Computed values

formula, space group, method, shear modulus of elasticity [GPa], E [GPa]
HfHO, P4/nmm, r2SCAN+rVV10, 96, 246